Within DFT-r2SCAN, Pb incorporated on the Bi sublattice (Pb_Bi) (site 1 of 2) in MgBiO3 (space group R3, No. 146) (x_Pb = 12.5%) is found to have a lattice constant a of 5.535 Å, a lattice constant c of 14.23 Å, a mean distance from the doped site to its 6 nearest neighbours of 2.382 Å and a change in volume per atom of -0.187 %.